First-principles data

compound & symmetry & system & method & remark & activation energy of diffusion with equilibrium vacancies (Cu-rich) [eV] & activation energy of diffusion with equilibrium vacancies (Al-rich) [eV] \\
\hline
tetragonal CuAl$_{2}$ & #140 & Rh diffusion via vacancies, on Al's site, paired with a vacancy of Al, rich limits set by the pure elements or spontaneous vacancies, ignoring other compounds & RPBE on r²SCAN geometries & the same calculation in r2SCAN missed its lab check; diffusion in real samples may be far faster & 1.68 & 1.91 \\